Calculated properties

zincite (zinc monoxide), Se_O, charge 0, atom: O with 4 Zn at 1.98 to 1.99 Å, 5.2 Å from the defect | PBEsol ΔSCF on r2SCAN geometries (remark: such values missed their lab check) | core-level O 1s binding-energy shift (relative to the perfect crystal) 0.02 eV
InGaZnO4 (amorphous, quench rate = 3 K/ps), O atom (neighbours Ga at 1.81 Å (which has 4 O), Ga at 1.84 Å (4 O), Zn at 1.92 Å (4 O)), quenched sample no. 4, free of defects | r2SCAN ΔSCF (remark: not checked against measurements; a learned potential made the glass) | core-level O 1s binding-energy shift (relative to its element's mean in the defect-free film) 0.13 eV
Al2O3 on the cation-terminated (001) face of In0.5Ga0.5As, O atom (bonded to 3 Al at 1.76 to 1.95 Å; 2.6 Å from the defect's centre; 5.6 Å into the amorphous Al2O3 from the interface) at an O vacancy (charge 0; 4.5 Å into the amorphous Al2O3 from the interface) in a stack | r2SCAN ΔSCF on HSE06 geometries (remark: atoms' shifts narrowly missed their lab check; one small model of the interface; the alloy is an ordered stand-in) | core-level O 1s binding-energy shift (relative to the mean line inside the amorphous Al2O3 without the defect) -0.93 eV
amorphous In-Ga-Zn oxide (In:Ga:Zn = 1:4:1), O atom (of a hydroxyl; neighbours Ga at 1.85 Å (which has 4 O), In at 2.11 Å (5 O); H at 1.020 Å; 1.02 Å from the defect) at interstitial H (charge +1; as a hydroxyl; nearest metals In at 2.4 Å, Ga at 2.5 Å, Ga at 2.6 Å, Ga at 2.8 Å and Ga at 3.0 Å) | r2SCAN ΔSCF (remark: a learned potential made the glass; without the cell's charged background, about 0.2 eV higher per unit of positive charge) | core-level O 1s binding-energy shift (relative to its element's mean in the defect-free film) 1.17 eV
4H-carborundum, H_i-O_i, 4H polytype, charge +1, on the C site with 4 Si at 1.88 to 1.90 Å, atom: O with 1 C at 1.42 Å and 2 Si at 1.75 Å, part of the defect | HSE06 ΔSCF on r2SCAN geometries (remark: such values missed their lab check) | core-level O 1s binding-energy shift (relative to O on C's site at charge +2) -0.15 eV
HfO2/SiO2 on Si(110), O atom (bonded to 2 Si at 1.62 to 1.65 Å with an angle of 138°; 3.3 Å from the defect's centre; 0.7 Å into the amorphous SiO2 from the Si/SiO2 interface at the channel's upper face) at a Si dangling bond (backed by three Si, a centre of the Pb family) (charge +1; 1.1 Å into the Si from the Si/SiO2 interface at the channel's upper face) in a stack | r2SCAN ΔSCF on HSE06 geometries (remark: atoms' shifts narrowly missed their lab check; one small model of the interface) | core-level O 1s binding-energy shift (relative to the same atom without the defect) 0.29 eV
(0001) surface of β-Si3N4 with NH2 and NH coverages of 6.0 and 6.0 nm⁻², O atom (in C5MoO5; bonded to C; 2.7 Å above the adsorbate-free surface's top heavy atom; one of 4 alike) of the adsorbed product of the step Mo(CO)6 → Mo(CO)5* + CO, adsorbed at a surface density of 0.67 × 10¹⁴ per cm² | HSE06 ΔSCF on r2SCAN+rVV10 geometries (remark: not checked against measurements; the product may have lower forms) | core-level O 1s binding-energy shift (relative to O bonded to C in gaseous hexacarbonylmolybdenum) -2.48 eV
Mo(110)/a-Al2O3/Mo(110) stack with 6.2 extra O atoms per nm², O atom (bonded to 1 Al at 1.81 Å and 2 Mo at 1.97 to 2.06 Å; 2.5 Å from the defect's centre; 1.3 Å outside the electrode's outer plane) at a Mo vacancy (0.3 Å outside the electrode's outer plane) in a stack | PBEsol ΔSCF on r2SCAN geometries (remark: atoms' shifts narrowly missed their lab check; one small model of the interface; the stack has a lower, rebuilt form; the shift's zero is unsure by a few tenths of an eV) | core-level O 1s binding-energy shift (relative to the mean line 3 to 5.5 Å from the metal in the amorphous Al2O3 without the defect) -1.59 eV | initial-state part of the O 1s shift (relative to the mean line 3 to 5.5 Å from the metal in the amorphous Al2O3 without the defect) -0.06 eV | final-state (screening) part of the O 1s shift (relative to the mean line 3 to 5.5 Å from the metal in the amorphous Al2O3 without the defect) -1.53 eV
HfO2/SiO2 on Si0.75Ge0.25(001) strained to Si, O atom (bonded to 2 Si at 1.64 to 1.68 Å with an angle of 143°; 5.7 Å from the defect's centre; 0.1 Å into the Si0.75Ge0.25 from the Si0.75Ge0.25/SiO2 interface at the channel's upper face) at interstitial H (charge -1; 1.4 Å into the amorphous SiO2 from the Si0.75Ge0.25/SiO2 interface at the channel's upper face) in a stack | PBEsol ΔSCF on HSE06 geometries (remark: atoms' shifts narrowly missed their lab check; one small model of the interface; the alloy is an ordered stand-in) | core-level O 1s binding-energy shift (relative to the same atom without the defect) -0.30 eV | initial-state part of the O 1s shift (relative to the same atom without the defect) -0.28 eV | final-state (screening) part of the O 1s shift (relative to the same atom without the defect) -0.02 eV
SiO2 on polar GaN surfaces, O atom (bonded to 2 Si at 1.64 to 1.65 Å with an angle of 142°; 6.2 Å into the amorphous SiO2 from the interface at the Ga face (0001) of GaN) in a stack | r2SCAN ΔSCF on HSE06 geometries (remark: atoms' shifts narrowly missed their lab check; one small model of the interface) | core-level O 1s binding-energy shift (relative to the mean line inside the amorphous SiO2) 0.16 eV
dried non-crystalline SiO2 with strained, surface-exposed Si and free OH at an areal density of 1.4 nm⁻², O atom (in CHO2; bonded to C; accepting an H bond from O) of reacted HCOOH (split into CHO2 (on Si) and H (on O)), adsorbed at a surface density of 0.69 × 10¹⁴ per cm² | HSE06 ΔSCF on r2SCAN+rVV10 geometries (remark: not checked against measurements; one small patch, and a learned potential made the glass; the surface is metastable, as it has a lower form; other products may be lower) | core-level O 1s binding-energy shift (relative to O bonded to C in gaseous HCOOH) -0.09 eV
non-crystalline HfO2 layer over a non-crystalline SiO2 underlayer, O atom (bonded to 3 Hf at 1.99 to 2.07 Å; 3.7 Å from the defect's centre; 3.3 Å into the amorphous HfO2 from the interface) at an O vacancy (charge 0; 5.5 Å into the amorphous HfO2 from the interface) in a stack | PBEsol ΔSCF on HSE06 geometries (remark: atoms' shifts narrowly missed their lab check; one small model of the interface) | core-level O 1s binding-energy shift (relative to the same atom without the defect) -0.02 eV | initial-state part of the O 1s shift (relative to the same atom without the defect) 0.06 eV | final-state (screening) part of the O 1s shift (relative to the same atom without the defect) -0.08 eV